First-principles data

Task: estimate the HISS result for a neutral palladium-on-tellurium antisite defect (site 3 of 3) in Pt3PdTe8 [C2/m] (36-atom cell) (remark: doubtful: the cell, or its vacuum, may be too small for this result).
Answer: N(E) within ~0.4 eV of E_F 0.234 states/eV per atom

Q: What does DFT (r2SCAN) give for Pt3Au2Cu4 [C2/m]?
A: The N(E) within ~0.4 eV of E_F is 0.445 states/eV per atom.

Task: estimate the DFT (r2SCAN) result for Ag2Pd3 [Fmmm].
Answer: N(E) within ~0.4 eV of E_F 0.824 states/eV per atom

Task: estimate the AM05 result for Ag5Pd3 [C2/m].
Answer: N(E) within ~0.4 eV of E_F 0.421 states/eV per atom

Task: estimate the DFT (r2SCAN) result for Ca2Zn4Ga3Si [P-4m2] (remark: doubtful).
Answer: N(E) within ~0.4 eV of E_F 0.284 states/eV per atom

Task: estimate the HISS result for Ag3SbTe4 [C2/m].
Answer: N(E) within ~0.4 eV of E_F 0.362 states/eV per atom

Q: What does DFT (r2SCAN) give for Fe3Pt4Ni4 [Immm]?
A: The N(E) within ~0.4 eV of E_F is 0.752 states/eV per atom, the spin polarization ratio near the Fermi energy is -58.24 % and the largest local magnetic moment (spin contribution) is 3.311 μB.

Q: What does MS1 give for a substitutional copper impurity at the silver site (3-fold site) in Ag5Bi2O6 [P-31m] (1 in 15)?
A: The N(E) within ~0.4 eV of E_F is 0.330 states/eV per atom, the net spin magnetic moment per cell is 0.096 μB and the largest local magnetic moment (spin contribution) is 0.057 μB.